- NH2/NH-terminated amorphous Si3N4 (4.3 NH2/nm², 4.3 NH/nm²), reaction N-H* + MoCl5 → N-MoCl4* + HCl at a full inhibitor layer of benzotriazole (bound by benzotriazole + NH2* → C6H4N3* + NH3; 3.4 per nm²), less one molecule per cell,, surface cell area 1.16 nm², p = 10 Pa: transition-state theory on r²SCAN+rVV10 (remark: not checked against measurements; from a constrained structure, not a true saddle; its edge-sharing tetrahedra may be unusually reactive; one patch of a glass that a learned potential made; the products lie above the transition state; the slab has a lower form; with estimated vibrations) log10 of the net rate per site in s⁻¹ at 250 °C, for this reaction in the absence of competing ones 3.7, log10 of the net rate per site in s⁻¹ at 400 °C, for this reaction in the absence of competing ones 3.0, log10 of the net rate per site in s⁻¹ at 550 °C, for this reaction in the absence of competing ones 2.3
- amorphous SiO2 with 4.1 OH per nm², reaction O-H* + Hf(MeCp)2Me(OMe) → O-Hf(MeCp)2(OMe)* + CH4 (Hf(MeCp)2Me(OMe) = methoxo(methyl)bis(methylcyclopentadienyl)hafnium) at a full inhibitor layer of bis(dimethylamino)dimethylsilane (bound by SiMe2(NMe2)2 + H* → SiC4H12N* + C2H7N; 2.1 per nm²), less one molecule per cell,, 1.45 nm² cell, gas at 10 Pa: transition-state theory on HSE06-D3(BJ)//r²SCAN+rVV10 (remark: not checked against measurements; one patch of a glass that a learned potential made; the reference layer relaxed to a lower form; the slab has a lower form; with estimated vibrations) log10 of the net rate per site in s⁻¹ at 150 °C, for this reaction in the absence of competing ones -5.5, log10 of the net rate per site in s⁻¹ at 250 °C, for this reaction in the absence of competing ones -5.2, log10 of the net rate per site in s⁻¹ at 350 °C, for this reaction in the absence of competing ones -4.9